Calculated properties

When F on O's site next to a vacancy of O in monoclinic HfO2 [P21/c] (on the O site with 3 Hf neighbours at a mean 2.08 Å and the O site with 3 Hf neighbours at a mean 2.08 Å, net spin 1 μB at charge +2 and 0 μB at charge +1, in a metastable form at charge +1) is calculated with DD-r2SCAN (remark: the pair isn't bound at some charges; such barriers missed their lab check, and real ones can be far lower), the height of the crossing point above the initial-state minimum in the configuration coordinate diagram, electron capture at q = +2 is 0.36 eV and the E_b (Marcus), electron capture, q = +2 is 0.26 eV. When Zn on Si's site in diamond cubic Si [Fd-3m] (net spin 1 μB at charge -1 and 0 μB at charge -2) is calculated with DD-r2SCAN (remark: the carrier changes its orbital on the way; this level is far from its measurements; from an extrapolated curve; such barriers missed their lab check, and real ones can be far lower), the classical hole trapping barrier from configuration-coordinate potential energy curves, defect charge -2 before capture is 0.75 eV. We ran HSE06 on an Ir substitutional on Si in alpha-quartz SiO₂ (N↑ − N↓ equivalent to 2 μB at q = -3 and 1 μB at q = -4) (remark: the spin is unsure; an unsure charge correction; such barriers missed their lab check, and real ones can be far lower) and found that its height of the crossing point above the initial-state minimum in the configuration coordinate diagram, electron capture at q = -3 is 0.10 eV and its E_b (Marcus), electron capture, q = -3 is 0.10 eV. We ran DD-r2SCAN on substitutional Ag in Ge (N↑ − N↓ equivalent to 1 μB at q = -2 and 0 μB at q = -3) (remark: one charge would lose its carrier to a band; such barriers missed their lab check, and real ones can be far lower) and found that its height of the crossing point above the initial-state minimum in the configuration coordinate diagram, electron capture at q = -2 is 0.05 eV, its E_b (Marcus), electron capture, q = -2 is 0.05 eV and its Marcus-theory energy barrier to hole capture, initial charge -3 is 1.44 eV. We ran HISS on an Ag substitutional on Ga in β-Ga₂O₃ [C2/m, monoclinic] (6-fold O-coordinated Ga site, mean distance 2.00 Å, total magnetic moment 0 μB for q = +2 and 1 μB for q = +1) (remark: a lower electronic state was found; the host also self-traps holes; such barriers missed their lab check, and real ones can be far lower) and found that its classical hole trapping barrier from configuration-coordinate potential energy curves, defect charge +1 before capture is 0.05 eV and its Marcus-theory energy barrier to hole capture, initial charge +1 is 0.05 eV. When a Sn substitutional on Al in AlN (N↑ − N↓ equivalent to 0 μB at q = +1 and 1 μB at q = 0) is calculated with DD-r2SCAN (remark: one charge is never the lowest (negative U); from an extrapolated curve; such barriers missed their lab check, and real ones can be far lower), the height of the crossing point above the initial-state minimum in the configuration coordinate diagram, electron capture at q = +1 is 0.09 eV. When a Rh substitutional on Si in 4H-SiC (at the h site of Si, total magnetic moment 2 μ_B for q = -1 and 3 μ_B for q = -2) is calculated with DD-r2SCAN (remark: such barriers missed their lab check, and real ones can be far lower), the height of the crossing point above the initial-state minimum in the configuration coordinate diagram, electron capture at q = -1 is 0.13 eV and the E_b (Marcus), electron capture, q = -1 is 0.14 eV. When a Hf substitutional on Si in beta-Si₃N₄ [P6₃/m, hexagonal] (N↑ − N↓ equivalent to 0 μB at q = 0 and 1 μB at q = -1) is calculated with HISS (remark: such barriers missed their lab check, and real ones can be far lower), the height of the crossing point above the initial-state minimum in the configuration coordinate diagram, electron capture at q = 0 is 0.07 eV and the E_b (Marcus), electron capture, q = 0 is 0.02 eV. We ran HISS on Mn on Hf's site in HfZrO4 [Pc] (net spin 4 μB at charge -1 and 5 μB at charge -2) (remark: the host also self-traps holes; from an extrapolated curve; such barriers missed their lab check, and real ones can be far lower) and found that its classical hole trapping barrier from configuration-coordinate potential energy curves, defect charge -2 before capture is 0.52 eV. When the O vacancy in zircon-type HfSiO₄ (N↑ − N↓ equivalent to 1 μB at q = -1 and 0 μB at q = -2) is calculated with HSE06 (remark: one charge is never the lowest (negative U); the spin is unsure; a lower electronic state was found; such barriers missed their lab check, and real ones can be far lower), the height of the crossing point above the initial-state minimum in the configuration coordinate diagram, electron capture at q = -1 is 0.00 eV and the E_b (Marcus), electron capture, q = -1 is 0.00 eV. When interstitial Rh in wurtzite GaN [P63mc] (net spin 1 μB at charge +2 and 2 μB at charge +1) is calculated with HISS (remark: from an extrapolated curve; such barriers missed their lab check, and real ones can be far lower), the classical hole trapping barrier from configuration-coordinate potential energy curves, defect charge +1 before capture is 0.26 eV. We ran r2SCAN on interstitial H next to interstitial O in InGaZnO4 [P2/m] (with its cations ordered, net spin 1 μB at charge +2 and 0 μB at charge +1, in a metastable form at charge +1) (remark: the pair isn't bound at some charges; one vibration describes it poorly; one charge would lose its carrier to a band; such barriers missed their lab check, and real ones can be far lower) and found that its height of the crossing point above the initial-state minimum in the configuration coordinate diagram, electron capture at q = +2 is 0.51 eV. We ran HISS on a P substitutional on O in MgO (N↑ − N↓ equivalent to 1 μB at q = 0 and 0 μB at q = -1) (remark: the carrier changes its orbital on the way; such barriers missed their lab check, and real ones can be far lower) and found that its height of the crossing point above the initial-state minimum in the configuration coordinate diagram, electron capture at q = 0 is 1.76 eV, its E_b (Marcus), electron capture, q = 0 is 1.81 eV and its Marcus-theory energy barrier to hole capture, initial charge -1 is 1.51 eV. We ran HSE06 on a H interstitial defect in cubic diamond (C) (N↑ − N↓ equivalent to 1 μB at q = 0 and 0 μB at q = -1) (remark: such barriers missed their lab check, and real ones can be far lower) and found that its height of the crossing point above the initial-state minimum in the configuration coordinate diagram, electron capture at q = 0 is 2.38 eV. We ran HISS on an Ir interstitial defect in alpha-Al₂O₃ (N↑ − N↓ equivalent to 1 μB at q = +2 and 0 μB at q = +1) (remark: from an extrapolated curve; such barriers missed their lab check, and real ones can be far lower) and found that its classical hole trapping barrier from configuration-coordinate potential energy curves, defect charge +1 before capture is 1.94 eV. When a Re substitutional on Si in zinc blende Si₀.₅Ge₀.₅ (ordered compound, not a random alloy, M_tot(q = +1) = 2 μB, M_tot(q = 0) = 1 μB) is calculated with r2SCAN (remark: one charge would lose its carrier to a band; such barriers missed their lab check, and real ones can be far lower), the classical hole trapping barrier from configuration-coordinate potential energy curves, defect charge 0 before capture is 0.11 eV and the Marcus-theory energy barrier to hole capture, initial charge 0 is 0.11 eV. When a Bi substitutional on In in bixbyite In₂O₃ (6-fold O-coordinated In site, mean distance 2.19 Å, total magnetic moment 1 μB for q = +1 and 0 μB for q = 0) is calculated with HISS (remark: the host also self-traps holes; such barriers missed their lab check, and real ones can be far lower), the classical hole trapping barrier from configuration-coordinate potential energy curves, defect charge 0 before capture is 0.52 eV and the Marcus-theory energy barrier to hole capture, initial charge 0 is 0.41 eV. We ran HISS on Hg on Zr's site in monoclinic ZrO2 [P21/c] (net spin 1 μB at charge -1 and 0 μB at charge -2) (remark: one charge is never the lowest (negative U); the carrier changes its orbital on the way; the host also self-traps holes; from an extrapolated curve; such barriers missed their lab check, and real ones can be far lower) and found that its classical hole trapping barrier from configuration-coordinate potential energy curves, defect charge -2 before capture is 0.13 eV. When the O vacancy in C-type Y₂O₃ (N↑ − N↓ equivalent to 1 μB at q = +1 and 0 μB at q = 0) is calculated with r2SCAN (remark: such barriers missed their lab check, and real ones can be far lower), the height of the crossing point above the initial-state minimum in the configuration coordinate diagram, electron capture at q = +1 is 0.10 eV and the E_b (Marcus), electron capture, q = +1 is 0.08 eV.